Task: estimate the RPBE//rev-vdW-DF2 result for Rh(CH2CHCH2)(CO)2* → Rh(CO)2* + CH2CHCH2* on Rh(211) with 1.9 CH2CHCH2/nm² preadsorbed (supercell area of 1.07 nm²) (remark: the layer rearranges into a higher form than its reference, and a lower one may exist; the clean surface was searched harder than the layer; the clean surface's value is doubtful).
Answer: change in apparent activation energy relative to the clean surface, both measured from the gas phase 1.61 eV

Q: What does RPBE//rev-vdW-DF2 give for the reaction CH2C(CH2)NC(CH2)N* → CH2C(CH2)N* + CH2CN* on Ni/Si-terminated NiSi(010) (axes b < a < c) (remark: the surface itself rearranges; the barrier may be too low, as DFT didn't follow the whole path)?
A: The activation energy from the adsorbed reactant is 0.77 eV.

Q: What does r2SCAN+rVV10//rev-vdW-DF2 give for the reaction SiH3* → SiH2* + H* on Si/Ti-terminated C54-TiSi2(131) (axes a < b < c) (remark: the same calculation in rev-vdW-DF2 missed its lab check)?
A: The activation energy from the adsorbed reactant is 0.40 eV.

Q: What does binary-encounter-Bethe (BEB) theory on G0W0 levels//ωB97X-D3(BJ) give for gaseous CF3SH (name: trifluoromethanethiol) (remark: this method missed its lab check)?
A: The peak electron-impact TICS is 8.46 Å².

Q: What does HSE give for the sulfur interstitial in α-BeO (at the global minimum of its migration energy profile) (remark: a rival form or path lies close; not checked against measurements)?
A: The lowest principal value of the defect elastic dipole, q = +2, Fermi energy at the valence-band maximum (expansion positive) is 22.5 eV, the middle principal elastic dipole moment at charge +2, Fermi level at VBM (sign convention: positive expands the crystal) is 25.2 eV and the P_1 in the +2 charge state for E_F = E_v (elastic dipole principal values ordered P_1 ≥ P_2 ≥ P_3, positive for dilatation of the crystal) is 39.2 eV.

Task: estimate the DD-RSH-CAM result for the potassium interstitial in tetragonal PbTiO3 (remark: a lower state may be missing; this method missed its lab check on levels).
Answer: ZPL energy for hole capture by the 0 charge state 2.81 eV, Franck–Condon shift for hole capture at charge 0 0.90 eV, average phonon energy for hole capture in charge state 0 79 meV, S (Huang–Rhys, lower bound) for h⁺ capture at q = 0 11.4, classical barrier for nonradiative hole capture in charge state 0 1.01 eV and peak photon energy emitted if hole capture by the 0 charge state is radiative 1.91 eV

Task: estimate the DD-RSH-CAM result for a rhodium-on-magnesium substitution in cubic MgZn7Se8 [F-43m] (ordered alloy) (remark: less sure for a partly filled d or f shell).
Answer: (+/0) charge transition level above the VBM 0.36 eV, (+/0) charge transition level below the CBM 2.84 eV, (0/-) charge transition level above the VBM 2.48 eV and (0/-) charge transition level below the CBM 0.72 eV

Task: estimate the r²SCAN result for a Ga atom (bonded to 5 O; 2.33 Å from the defect) at an O vacancy with one H 4.3 Å away (charge +1; as H on metal; the missing O was bonded to 1 In and 2 Ga; the metals nearest to the vacant site are Ga at 1.9 Å, In at 2.0 Å, Ga at 2.3 Å, In at 2.9 Å and Ga at 3.5 Å) in amorphous oxide of In and Ga in the atomic ratio 1:2 (remark: such values missed their lab check; a learned potential made the glass).
Answer: ⁷¹Ga quadrupolar coupling constant C_Q 9.9 MHz and EFG asymmetry parameter η 0.54